DFT results

Crystal  Symmetry  Case  Method  Remark  Result
splitting of Al(CH₃)₃F* into co-products Al(CH₃)₂F* and CH₃* on the (111) face of platinum  -  -  harmonic transition-state theory on optB88-vdW//rev-vdW-DF2  the same calculation in rev-vdW-DF2 missed its lab check on barriers; a bond is so stretched that an adsorbate may be little more than its pieces  log10 of the forward rate constant in s⁻¹ (200 °C) 11.0; log10 of the forward rate constant in s⁻¹ (300 °C) 11.2; log10 of the forward rate constant in s⁻¹ (400 °C) 11.4; log10 of the backward rate constant in s⁻¹ (300 °C, per site at unit coverages) 4.3
a-In–Ga–Zn–O with cation ratio In:Ga:Zn = 2:1:2  -  Ga atom (bonded to 4 O; 3.81 Å from the defect) at an O vacancy with one H 2.2 Å away (charge -1; as H on metal; the missing O was bonded to 2 In and 1 Zn; the metals nearest to the vacant site are Zn at 1.7 Å, In at 2.0 Å, In at 2.4 Å, Zn at 2.9 Å and Ga at 3.5 Å)  HSE06 on r2SCAN geometries  such values missed their lab check; a learned potential made the glass; metals trap two of the electrons, and in HSE06 such forms are almost never as stable as charge +1  quadrupole coupling C_Q of ⁷¹Ga -14.3 MHz
the reaction SiClI2* → SiI2* + Cl* on Ni/Si-terminated NiSi(010) (axes b < a < c)  -  -  harmonic transition-state theory on r2SCAN+rVV10//rev-vdW-DF2  the same calculation in rev-vdW-DF2 missed its lab check on barriers  log10 of the forward rate constant in s⁻¹ (200 °C) 7.5; log10 of the forward rate constant in s⁻¹ (300 °C) 8.4; log10 of the forward rate constant in s⁻¹ (400 °C) 9.1; log10 of the backward rate constant in s⁻¹ (300 °C, per site at unit coverages) -0.2
near-interface O vacancy with incorporated NH in model 2 of the a-SiO₂/a-InGaZnO₄ stack  -  distance from interface 1 into the amorphous InGaZnO₄: 0.5 Å  HSE06  one site in one model; the passivant doesn't stay bonded at the defect  net spin moment (charge state +5) 1 μB; largest Hirshfeld spin of one atom, on N (charge state +5) 0.59 μB
elementary step *HCHO → *HCO + *H on Rh(111) in the presence of 1.9 adsorbed MeCp per nm²  -  1.57 nm² surface supercell  optB88-vdW//rev-vdW-DF2  the same calculation in rev-vdW-DF2 missed its lab check on clean surfaces' barriers  activation barrier from the adsorbed reactant 0.16 eV; reverse activation barrier from the separately adsorbed products 0.64 eV
alpha-quartz SiO₂  P3₂21, #154  defect pair of F in an interstitial position and a Zr-on-Si substitution (Fᵢ–Zr_Si), charge 0, spin 1/2, about C1 symmetry, nucleus: Si with 4 O at 1.60 to 1.67 Å, 1.67 Å from the atom with the most spin  DD-PBE0 on HSE06 geometries  -  net spin on the atom (in its Voronoi cell) -0.011 electrons
the reaction Al(N(CH3)2)Cl2* → Al(N(CH3)2)Cl* + Cl* on Al-terminated Ni2Al3(10-11)  -  -  harmonic transition-state theory on rev-vdW-DF2  this method missed its lab check on barriers  log10 of the forward rate constant in s⁻¹ (200 °C) 9.4; log10 of the forward rate constant in s⁻¹ (300 °C) 10.1; log10 of the forward rate constant in s⁻¹ (400 °C) 10.5; log10 of the backward rate constant in s⁻¹ (300 °C, per site at unit coverages) 9.9; log10 of the reaction probability per collision from the gas (300 °C) 0.0
fully strained Al₀.₂₅Ga₀.₇₅N on (0001) GaN  -  N atom (bonded to 4 Ga at 1.93 to 1.97 Å; 3.2 Å from the defect's centre; 6.1 Å into the GaN from the interface at the N face (000-1) of GaN) at an N vacancy (charge +1; 6.2 Å into the GaN from the interface at the N face (000-1) of GaN) in a stack  HSE06 ΔSCF  atoms' shifts narrowly missed their lab check; one small model of the interface; the alloy is an ordered stand-in  core-level N 1s binding-energy shift (relative to the mean line inside the GaN without the defect) 0.41 eV
hydroxylated w-ZnO(0001) with a bridging OH coverage of 5.6 nm⁻²  -  Cl atom (bonded to Al) of intact adsorbed AlCl3, surface coverage 0.92 nm⁻²  PBEsol ΔSCF on r2SCAN+rVV10 geometries  its lab check passed, but had no case like this; the slab has an unscreened polarization field; partly dissociated, with a bond stretched by over 18%; the slab's own field lowers the top's lines by roughly 0.2 eV against the substrate's; at best metastable, as a reacted form is lower; a bond of the surface opens  core-level Cl 2p3/2 binding energy (from the vacuum level of the adsorbate-free surface, calibrated to one measured line) 201.83 eV
isolated Mn adatom on strained Ru(0001) (in-plane εxx = εyy = −3%)  -  -  RPBE  not checked against measurements  hopping diffusion barrier in the easiest direction 0.124 eV
Si(100)-(2×1):Br with one Br per dimer Si atom  -  one impact of a neutral 5 eV Cl atom, impinging along the normal, aimed 0.1 Å from the highest Si, with the line 0.77 Å from an Br atom 2.1 Å over the top and 0.10 Å from an Si atom in the top level, surface at 0 K, at maximum projectile force  r²SCAN  not checked against measurements; one trajectory, not a mean  potential energy (relative to the slab at rest and the projectile far away) 2.95 eV
silicon vacancy (V_Si) in the vicinity of the Si(001)-Si₂N₂O interface  -  3.5 Å into Si from interface 1, 4-fold Si-coordinated site  r²SCAN  one site in one model; one charge is only metastable; a broken-symmetry spin state; the same calculation in HSE06 missed its lab check  transition level above valence band of Si (+1/0) -0.12 eV
lone H adatom on an octahedrally coordinated (1T) PtSe₂ monolayer  -  -  HSE06//r2SCAN+rVV10  the same calculation in r2SCAN+rVV10 missed its lab check on barriers  hopping diffusion barrier in the easiest direction 0.580 eV
rock salt ZnO with S on 2.08% of the anion sites  -  unstrained Zn₄₈O₄₇S supercell  r2SCAN+rVV10  -  mean Bader charge of Zn 1.33 e; mean Bader charge of O -1.34 e; mean Bader charge of S -1.03 e
Ge(100)-(2×1) saturated with coadsorbed OH and H (one of each per dimer, OH in a same-side arrangement along the row)  -  etch step (*Ge)2(*GeH)Ge(OH) + HF(g) → (*Ge)2GeF(OH) + *GeH2 (HF breaking the Ge-Ge dimer bond), the Ge whose 2.51 Å bond is severed, initially bonded to O (1.80 Å) and Ge (2.44, 2.45, 2.51 Å), simulation cell of 1.28 nm²  transition-state theory on r2SCAN+rVV10  this method missed its lab check on barriers  log10 of the rate of crossing the barrier in s⁻¹ (from the gas at 1 Torr, per free site, 250 °C) -5.5; log10 of the rate of crossing the barrier in s⁻¹ (from the gas at 1 Torr, per free site, 600 °C) -1.9; log10 of the rate constant of crossing the barrier in s⁻¹ (from the adsorbed state, 25 °C) -15.0; log10 of the rate constant of crossing the barrier in s⁻¹ (from the adsorbed state, 250 °C) -2.7; log10 of the rate constant of crossing the barrier in s⁻¹ (from the adsorbed state, 600 °C) 3.9
polar orthorhombic (Pca21) ZrO2 with Al on 12.5% of the cation sites and compensating vacancies on 3.12% of the O sites, with the dopants filling adjacent cation planes in turn, normal to the polar phase's a axis  -  stress-free, Zr28Al4O62 cell, lowest unconstrained path found for polarization reversal in 32 formula units  r2SCAN+rVV10  the polar phase is strongly distorted  volume per cation site (at the transition state) 33.37 Å³; calculated band gap (at the transition state) 3.81 eV